Computed values

| compound | symmetry | theory | result |
|---|---|---|---|
| NaZn9Ga2 | I41/amd | isotropic Eliashberg theory in r2SCAN | isotropic Eliashberg T<sub>c</sub> 0.7 K |
| hexagonal MoTa<sub>2</sub>SnSe<sub>3</sub>S<sub>3</sub> | P6<sub>3</sub>, hexagonal | r²SCAN | compression modulus 50 GPa |
| tetragonal Ir<sub>2</sub>B | P4<sub>2</sub>/mnm, tetragonal | HSE06 | density ρ 17.73 g/cm3; decomposition energy (negative if stable) 364 meV/atom |
| wurtzite gallium nitride | P6<sub>3</sub>mc, hexagonal | r2SCAN with the gap of HSE06, with independent particles | imaginary part of the film's refractive index at 193 nm 0.39; film n at 193 nm 2.83 |